Calculated properties

formula & symmetry & functional & cell volume per atom [Å³/atom] \\
\hline
BeMgSi$_2$As$_4$ & #82 & r2SCAN & 21.2 \\
ordered La$_2$Hf$_{0.5}$Zr$_{0.5}$O$_5$ & #38 & MACE-MPA-0 (machine-learned potential) & 17.9 \\